With r2SCAN, we obtain for Pt$_5$Al [No. 189] a theoretical density of 18.45 g/cc, a mean distance to the closest neighbouring atom of 2.768 Å, a lattice parameter a of 4.801 Å, a unit cell dimension c of 4.519 Å and a ⟨d⟩ from the Al site to its 12 NNs of 2.770 Å.

Calculations on TiNbMo [No. 74] with r2SCAN yield a theoretical density of 7.415 g/cc, a mean distance to the closest neighbouring atom of 2.780 Å, a lattice parameter a of 5.211 Å, a b-axis length of 5.449 Å, a unit cell dimension c of 7.468 Å and a ⟨d⟩ from the Ti site to its 16 NNs of 3.150 Å.

Calculations on Ag8In [I4/mmm] with r2SCAN yield a theoretical density of 10.15 g/cc, a mean distance to the closest neighbouring atom of 2.898 Å, a lattice parameter a of 8.779 Å, a unit cell dimension c of 4.150 Å and a ⟨d⟩ from the Ag site to its 12 NNs of 2.927 Å.

With r2SCAN, we obtain for Ti$_5$MoAu$_2$ [No. 115] a theoretical density of 9.316 g/cc, a mean distance to the closest neighbouring atom of 2.593 Å, a lattice parameter a of 5.071 Å, a unit cell dimension c of 5.054 Å and a ⟨d⟩ from the Mo site to its 14 NNs of 2.940 Å.

Calculations on TiNbGe [No. 139] with r2SCAN yield a theoretical density of 6.968 g/cc, a mean distance to the closest neighbouring atom of 2.626 Å, a lattice parameter a of 3.774 Å, a unit cell dimension c of 14.29 Å and a ⟨d⟩ from the Nb site to its 8 NNs of 2.726 Å.

With r2SCAN, we obtain for CsI$_3$ [No. 166] a theoretical density of 4.375 g/cc, a mean distance to the closest neighbouring atom of 3.197 Å, a lattice parameter a of 6.983 Å, a unit cell dimension c of 13.85 Å and a mean distance between the I site and its first-shell neighbors of 2.932 Å. Measurements on CsI3 (Pnma) find a density of 4.47 g/cm³.

Calculations on BaPb2Te3 [P-3m1] with HSE06 yield a theoretical density of 6.883 g/cc, a mean distance to the closest neighbouring atom of 3.323 Å, a lattice parameter a of 4.733 Å, a unit cell dimension c of 11.62 Å and a ⟨d⟩ from the Pb site to its 6 NNs of 3.294 Å.

With r2SCAN, we obtain for Al$_5$N$_2$P$_2$Sb [No. 160] a theoretical density of 3.318 g/cc, a mean distance to the closest neighbouring atom of 2.120 Å, a lattice parameter a of 3.598 Å, a unit cell dimension c of 46.42 Å and a mean distance between the Al site and its first-shell neighbors of 2.160 Å.

Calculations on Be$_2$CdHgS$_4$ [No. 82] with HSE06 yield a theoretical density of 5.005 g/cc, a mean distance to the closest neighbouring atom of 2.228 Å, a lattice parameter a of 5.459 Å, a unit cell dimension c of 10.22 Å and a ⟨d⟩ from the S site to its 2 NNs of 2.123 Å.

With PBEsol, we obtain for CaTa$_2$O$_6$ [No. 12] a theoretical density of 6.697 g/cc, a mean distance to the closest neighbouring atom of 1.929 Å, a b-axis length of 3.817 Å, a unit cell dimension c of 7.236 Å, a conventional unit cell angle β of 116.3 ° and a ⟨d⟩ from the Ta site to its 5 NNs of 1.974 Å.

Calculations on K$_2$SCl$_4$IBr [No. 79] with r2SCAN yield a theoretical density of 2.873 g/cc, a mean distance to the closest neighbouring atom of 2.616 Å, a lattice parameter a of 7.166 Å, a unit cell dimension c of 10.33 Å, an average Br nearest-neighbor distance of 2.565 Å and an average I nearest-neighbor distance of 2.673 Å.

Calculations on Ti$_2$V$_3$CN$_4$ [No. 187] with PBEsol yield a theoretical density of 5.864 g/cc, a mean distance to the closest neighbouring atom of 2.066 Å, a lattice parameter a of 2.793 Å, a unit cell dimension c of 13.27 Å and a ⟨d⟩ from the V site to its 6 NNs of 2.060 Å.

With r2SCAN, we obtain for Rh$_2$Ir [No. 71] a theoretical density of 15.82 g/cc, a mean distance to the closest neighbouring atom of 2.680 Å, a lattice parameter a of 2.700 Å, a b-axis length of 3.824 Å, a unit cell dimension c of 8.091 Å and a ⟨d⟩ from the Ir site to its 12 NNs of 2.698 Å.

With r2SCAN, we obtain for Lu$_2$TeSeH$_2$ [No. 187] (superlattice, 1/1 stacking) a theoretical density of 9.160 g/cc, a mean distance to the closest neighbouring atom of 2.461 Å, a lattice parameter a of 3.822 Å, a unit cell dimension c of 8.004 Å, an average nearest-neighbor distance around Te (CN = 12) of 3.042 Å and an average nearest-neighbor distance around Se (CN = 12) of 2.917 Å.

Calculations on MgB$_2$Se$_2$S$_2$ [No. 8] with r2SCAN yield a theoretical density of 3.332 g/cc, a mean distance to the closest neighbouring atom of 2.061 Å, a lattice parameter a of 9.988 Å, a b-axis length of 5.352 Å, a unit cell dimension c of 7.054 Å and a conventional unit cell angle β of 134.9 °.

With r2SCAN, we obtain for RbKPo [I-4m2] a theoretical density of 3.529 g/cc, a mean distance to the closest neighbouring atom of 3.708 Å, an average nearest-neighbor distance around K (CN = 4) of 3.708 Å and an average nearest-neighbor distance around Rb (CN = 4) of 3.708 Å.

With HSE06, we obtain for LiAlO$_2$ [No. 166] a theoretical density of 2.832 g/cc, a mean distance to the closest neighbouring atom of 1.790 Å, a lattice parameter a of 2.861 Å, a unit cell dimension c of 16.36 Å and an average nearest-neighbor distance around Li (CN = 2) of 1.747 Å. In experiments on LiAlO2 (phase not stated), the density is 2.554 g/cm³.

With r2SCAN, we obtain for ZrNiSi$_2$ [No. 99] a theoretical density of 5.681 g/cc, a mean distance to the closest neighbouring atom of 2.434 Å, a lattice parameter a of 3.796 Å, a unit cell dimension c of 4.180 Å and a ⟨d⟩ from the Ni site to its 7 NNs of 2.524 Å.

With r2SCAN, we obtain for Ta$_2$AuAl [No. 35] a theoretical density of 14.29 g/cc, a mean distance to the closest neighbouring atom of 2.773 Å, a lattice parameter a of 3.850 Å, a b-axis length of 4.208 Å, a unit cell dimension c of 8.403 Å and a ⟨d⟩ from the Al site to its 12 NNs of 2.834 Å.

With r2SCAN, we obtain for CsRbCaFI$_3$ [No. 44] a theoretical density of 3.900 g/cc, a mean distance to the closest neighbouring atom of 3.079 Å, a lattice parameter a of 4.445 Å, a b-axis length of 6.291 Å, a unit cell dimension c of 20.05 Å and a ⟨d⟩ from the F site to its 2 NNs of 2.223 Å.

With r2SCAN, we obtain for PbWO$_5$ [No. 8] a theoretical density of 7.367 g/cc, a mean distance to the closest neighbouring atom of 1.917 Å, a lattice parameter a of 14.36 Å, a b-axis length of 3.790 Å, a unit cell dimension c of 3.903 Å and a conventional unit cell angle β of 90.54 °.

Calculations on Au$_2$GeSSe$_2$ [No. 44] with r2SCAN yield a theoretical density of 7.517 g/cc, a mean distance to the closest neighbouring atom of 2.407 Å, a lattice parameter a of 4.096 Å, a b-axis length of 12.19 Å, a unit cell dimension c of 5.811 Å and a ⟨d⟩ from the Au site to its 4 NNs of 2.606 Å.

With r2SCAN, we obtain for In$_2$Ga$_2$N$_3$As [No. 6] a theoretical density of 6.357 g/cc, a mean distance to the closest neighbouring atom of 2.091 Å, a lattice parameter a of 5.927 Å, a b-axis length of 3.431 Å, a unit cell dimension c of 6.247 Å and a conventional unit cell angle β of 92.05 °.

With r2SCAN, we obtain for ZrAlGe [No. 189] a theoretical density of 5.987 g/cc, a mean distance to the closest neighbouring atom of 2.630 Å, a lattice parameter a of 6.916 Å, a unit cell dimension c of 3.833 Å and a ⟨d⟩ from the Zr site to its 11 NNs of 2.960 Å.

With r2SCAN, we obtain for InGa$_3$Sb$_2$As$_2$ [No. 38] a theoretical density of 5.470 g/cc, a mean distance to the closest neighbouring atom of 2.559 Å, a lattice parameter a of 4.238 Å, a b-axis length of 8.524 Å, a unit cell dimension c of 12.06 Å and a ⟨d⟩ from the Ga site to its 4 NNs of 2.580 Å.

Calculations on GaIn$_4$N$_5$ [No. 44] with r2SCAN yield a theoretical density of 6.776 g/cc, a mean distance to the closest neighbouring atom of 2.077 Å, a lattice parameter a of 3.453 Å, a b-axis length of 17.36 Å, a unit cell dimension c of 4.897 Å and a ⟨d⟩ from the In site to its 4 NNs of 2.157 Å.

Calculations on Sn$_2$TeSe$_4$S$_2$ [No. 5] with r2SCAN+D3(BJ) yield a theoretical density of 5.300 g/cc, a mean distance to the closest neighbouring atom of 2.647 Å, a lattice parameter a of 6.589 Å, a b-axis length of 11.45 Å, a unit cell dimension c of 6.189 Å and a conventional unit cell angle β of 90.89 °.

Calculations on SrZn2Cl5F [Cm] with r2SCAN yield a theoretical density of 2.756 g/cc, a mean distance to the closest neighbouring atom of 2.191 Å, a lattice parameter a of 13.19 Å, a b-axis length of 5.065 Å, a unit cell dimension c of 9.560 Å and a conventional unit cell angle β of 128.5 °.

Calculations on ZrRuCoP2 [I-4m2] with r2SCAN yield a theoretical density of 7.655 g/cc, a mean distance to the closest neighbouring atom of 2.385 Å, a lattice parameter a of 3.764 Å, a unit cell dimension c of 9.592 Å and a ⟨d⟩ from the Zr site to its 16 NNs of 2.968 Å.

With r2SCAN, we obtain for LiMgTlF$_4$ [No. 107] a theoretical density of 4.829 g/cc, a mean distance to the closest neighbouring atom of 2.043 Å, a lattice parameter a of 3.902 Å, a unit cell dimension c of 14.07 Å and a ⟨d⟩ from the Li site to its 9 NNs of 2.545 Å.

Calculations on In4AlPSb4 [R3m] with PBEsol yield a theoretical density of 5.282 g/cc, a mean distance to the closest neighbouring atom of 2.707 Å, a lattice parameter a of 4.462 Å, a unit cell dimension c of 54.94 Å and a ⟨d⟩ from the Al site to its 4 NNs of 2.639 Å.

With r2SCAN, we obtain for Cu$_2$PdZn$_4$ [No. 139] a theoretical density of 8.136 g/cc, a mean distance to the closest neighbouring atom of 2.578 Å, a lattice parameter a of 5.401 Å, a unit cell dimension c of 6.927 Å and a ⟨d⟩ from the Cu site to its 8 NNs of 2.578 Å.